compound, space group, system, method, calculated Eg (direct) [eV]
GeSi₂, "Imm2, #44", +1.6% biaxial strain in the (001) plane, GW (G₀W₀@PBE), 1.508